First-principles data

When the aqueous cleavage of the B-N bond of B(NH2)2-NHB(NH2)2 (a cluster model of boron nitride) by water (3 further explicit waters, in pure water, associative path) is calculated with ωB97M-V/C-PCM//B3LYP-D4 (remark: this method missed its lab check), the largest free energy barrier at 25 °C measured from the reactants or any preceding minimum is 107.8 kJ mol⁻¹ and the log10 of the Eyring rate constant per bond (s⁻¹) in pure water at 25 °C is -6.1.
We ran ωB97M-V/C-PCM//B3LYP-D4 on hydrolysis of the Hf-O bond of HfF$_{3}$-OSi(OH)$_{3}$ under acidic conditions with H$_{3}$O⁺ in aqueous solution (cluster model of a silicate of Hf) (3 extra explicit H2O, [etchant] = 1 M, hydrolysis pathway) (remark: this method missed its lab check; B3LYP-D4 and ωB97M-V disagree, so the saddle may be misplaced; the metal has fewer neighbors than in many solids, so may react far more easily than its film; the metal may hold too few waters; ωB97M-V's barriers on metals are below measured ones; forms with a further bridge, which can be much lower, were left out) and found that its largest free energy barrier at 25 °C measured from the reactants or any preceding minimum is 0.0 kJ mol⁻¹ and its log10 of the Eyring rate constant per bond (s⁻¹) at 25 °C and 1 M etchant is 12.8.
We ran DLPNO-CCSD(T)/CBS//B3LYP-D4 plus ωB97M-V/SMD solvation on the aqueous cleavage of the Si-H bond of SiH2(NH2)-H (a cluster model of hydrogen-rich nitride or polysilazane) by HF (extra explicit H2O: 3, etchant: 1 M, path: second alternative to the lowest found, mechanism: associative) (remark: this method missed its lab check) and found that its largest free energy barrier at 25 °C measured from the reactants or any preceding minimum is 124.0 kJ mol⁻¹.
We ran PBE0-D3(BJ)/SMD//B3LYP-D4 on the aqueous cleavage of the Si-N bond of SiCl(OH)2-NHSiH3 (a cluster model of nitride with leftover Cl) by OH⁻ with N(CH3)4⁺ (3 additional explicit water molecules, 1 M preassociated etchant, associative pathway) (remark: this method missed its lab check; ωB97M-V's Si-N barriers are far below those from measured etch rates) and found that its largest free energy barrier at 25 °C measured from the reactants or any preceding minimum is 69.4 kJ mol⁻¹ and its log10 of the Eyring rate constant per bond (s⁻¹) at 25 °C and 1 M preassociated etchant is 0.6.
When aqueous-phase scission of the scandium–oxygen bond in ScCl$_{2}$(H$_{2}$O)-OSc(OH)$_{2}$(H$_{2}$O) (a molecular model for Sc$_{2}$O$_{3}$) by HCl (extra explicit H2O: 3, etchant: 1 mol/L, preassociated, pathway: metal binds incoming ligand first) is calculated with ωB97M-V/C-PCM//B3LYP-D4 (remark: this method missed its lab check; the metal has fewer neighbors than in many solids, so may react far more easily than its film; the metal may hold too few waters; ωB97M-V's barriers on metals are below measured ones; forms with a further bridge, which can be much lower, were left out), the largest free energy barrier at 25 °C measured from the reactants or any preceding minimum is 71.2 kJ mol⁻¹ and the log10 of the Eyring rate constant per bond (s⁻¹) at 25 °C and 1 M preassociated etchant is 0.3.
We ran PBE0-D3(BJ)/SMD//B3LYP-D4 on aqueous-phase H$_{2}$SO$_{5}$ oxidation of the Si-H bond, with Si(OSiH$_{3}$)(SiH$_{3}$)$_{2}$-H as a cluster model of the native oxide of silicon (one-step oxidation mechanism, with 3 additional explicit waters, etchant as a preformed complex at 1 M) (remark: this method missed its lab check; another saddle is lower in this method) and found that its largest free energy barrier at 25 °C measured from the reactants or any preceding minimum is 120.9 kJ mol⁻¹ and its log10 of the Eyring rate constant per bond (s⁻¹) at 25 °C and 1 M preassociated etchant is -8.4.
We ran LC-ωPBE-D3(BJ)/SMD//B3LYP-D4 on the aqueous cleavage of the Si-O bond of Si(CH=CH2)(CH3)2-OSiH3 (a cluster model of a silylated oxide or low-k film) by water (helped by H3PO4) (3 further explicit waters, etchant at 1 mol/L, associative path) (remark: this method missed its lab check) and found that its largest free energy barrier at 25 °C measured from the reactants or any preceding minimum is 101.0 kJ mol⁻¹ and its log10 of the Eyring rate constant per bond (s⁻¹) at 25 °C and 1 M etchant is -4.9.
When Si–Si bond breaking by HF attack on SiH$_{2}$(SiH$_{3}$)-SiH$_{3}$ in water (cluster model for Si) (adduct-free direct pathway, 1 M etchant, 4 added explicit waters) is calculated with ωB97M-V/SMD//B3LYP-D4 (remark: this method missed its lab check), the largest free energy barrier at 25 °C measured from the reactants or any preceding minimum is 107.2 kJ mol⁻¹, the log10 of the Eyring rate constant per bond (s⁻¹) at 25 °C and 1 M etchant is -6.0 and the common logarithm of the per-bond second-order rate constant k$_{2}$ in L mol⁻¹ s⁻¹ (Eyring theory, 25 °C, infinite dilution) is -6.0.
We ran LC-ωPBE-D3(BJ)/SMD//B3LYP-D4 on Zr–N bond scission by H$_{3}$PO$_{4}$(aq) in the Zr(OH)$_{3}$-NH$_{2}$ cluster model of an oxidized Zr nitride surface (pathway other than the lowest located, new ligand first coordinates at the metal center, 3 additional waters treated explicitly, 1 molar etchant) (remark: this method missed its lab check; the metal has fewer neighbors than in many solids, so may react far more easily than its film; the metal may hold too few waters; ωB97M-V's barriers on metals are below measured ones) and found that its largest free energy barrier at 25 °C measured from the reactants or any preceding minimum is 60.1 kJ mol⁻¹.
When the hydrolysis of the Si–H bond of SiH$_{2}$(OH)-H in water (extra explicit H2O: 3, medium: pure water, mechanism: associative) is calculated with DLPNO-CCSD(T)/CBS//B3LYP-D4 plus ωB97M-V/SMD solvation (remark: this method missed its lab check), the largest free energy barrier at 25 °C measured from the reactants or any preceding minimum is 116.7 kJ mol⁻¹ and the log10 of the Eyring rate constant per bond (s⁻¹) in pure water at 25 °C is -7.6.
When Zr–N bond cleavage in ZrF$_{3}$-NHZr(OH)$_{3}$ (a cluster model of the oxidized zirconium nitride surface) by F⁻ in aqueous solution (1 M etchant, 3 more waters treated explicitly, bond from the metal to the incoming group forms first) is calculated with ωB97M-V/C-PCM//B3LYP-D4 (remark: this method missed its lab check; the metal has fewer neighbors than in many solids, so may react far more easily than its film; the metal may hold too few waters; ωB97M-V's barriers on metals are below measured ones; forms with a further bridge, which can be much lower, were left out), the largest free energy barrier at 25 °C measured from the reactants or any preceding minimum is 89.1 kJ mol⁻¹ and the log10 of the Eyring rate constant per bond (s⁻¹) at 25 °C and 1 M etchant is -2.8.
When the aqueous cleavage of the Si-O bond of Si(CH3)2-O in the ring Si(CH3)2O(SiH2O) (a cluster model of a low-k organosilicate) by acid hydrolysis with H3O⁺ (with 3 extra explicit water molecules and 1 M etchant, via an associative route) is calculated with r²SCAN-D4/SMD//B3LYP-D4 (remark: this method missed its lab check; probably too high, as the hydronium must stay beside the bond), the largest free energy barrier at 25 °C measured from the reactants or any preceding minimum is 48.1 kJ mol⁻¹ and the log10 of the Eyring rate constant per bond (s⁻¹) at 25 °C and 1 M etchant is 4.4.
We ran r²SCAN-D4/SMD//B3LYP-D4 on the aqueous cleavage of the Si-Ge bond of SiH(GeH3)2-GeH3 (a cluster model of SiGe) by HF with H3O⁺ (3 further explicit waters, etchant at 1 mol/L, its parts already together, direct path with no adduct) (remark: this method missed its lab check; a lower path may exist; ωB97M-V's barriers for Ge and SiGe are far above those from measured etch rates) and found that its largest free energy barrier at 25 °C measured from the reactants or any preceding minimum is 138.6 kJ mol⁻¹ and its log10 of the Eyring rate constant per bond (s⁻¹) at 25 °C and 1 M preassociated etchant is -11.5.
When aqueous Ti–N bond cleavage by H$_{2}$O$_{2}$ (O–O bond intact) in the TiF$_{3}$-NH$_{2}$ cluster model of an oxidized titanium nitride surface (1 M etchant, 3 more waters treated explicitly, bond from the metal to the incoming group forms first) is calculated with ωB97M-V/C-PCM//B3LYP-D4 (remark: this method missed its lab check; the metal has fewer neighbors than in many solids, so may react far more easily than its film; the metal may hold too few waters; ωB97M-V's barriers on metals are below measured ones), the largest free energy barrier at 25 °C measured from the reactants or any preceding minimum is 39.7 kJ mol⁻¹ and the log10 of the Eyring rate constant per bond (s⁻¹) at 25 °C and 1 M etchant is 5.8.
We ran PBE0-D3(BJ)/SMD//B3LYP-D4 on Si–N bond rupture upon H$_{3}$PO$_{4}$ attack on the silicon nitride model compound Si(NH$_{2}$)$_{2}$(OH)-NHSiH$_{3}$ in aqueous media (with 4 extra explicit water molecules and 1 M etchant, via an associative route) (remark: this method missed its lab check; probably overstates the barrier, as another protonated group would leave first; ωB97M-V's Si-N barriers are far below those from measured etch rates) and found that its largest free energy barrier at 25 °C measured from the reactants or any preceding minimum is 35.8 kJ mol⁻¹ and its log10 of the Eyring rate constant per bond (s⁻¹) at 25 °C and 1 M etchant is 6.5.
When the aqueous oxidation of the Ge-Ge bond of GeH3-GeH3 (a cluster model of germanium) by peracetic acid with HF (one-step oxidation mechanism, with 3 additional explicit waters, etchant as a preformed complex at 1 M) is calculated with PBE0-D3(BJ)/SMD//B3LYP-D4 (remark: this method missed its lab check; B3LYP-D4 and ωB97M-V disagree, so the saddle may be misplaced; ωB97M-V's barriers for Ge and SiGe are far above those from measured etch rates), the largest free energy barrier at 25 °C measured from the reactants or any preceding minimum is 134.7 kJ mol⁻¹ and the log10 of the Eyring rate constant per bond (s⁻¹) at 25 °C and 1 M preassociated etchant is -10.8.